Simulation summary

r2SCAN+rVV10 run on (110)-oriented Ag2CdSiTe2Se2 surface (C2, monoclinic), outermost layer a half layer of Cd, subsurface Te, from the bulk band edges finished: ionization potential = 5.2 eV
r2SCAN+U+rVV10 run on (10-11)-oriented Rb3V2Br9 surface (P63/mmc, hexagonal), outermost layer Br, subsurface Rb, from the bulk band edges finished: ionization potential = 5.8 eV
HSE run on (110)-oriented MgZnTe2 surface (I-42d, tetragonal), outermost layer Te, subsurface MgZn, from the bulk band edges finished: ionization potential = 6.0 eV
r2SCAN+rVV10 run on (010)-oriented BiS2 surface (C2/m, monoclinic), outermost layer BiS2, subsurface BiS2, from the bulk band edges finished: ionization potential = 5.3 eV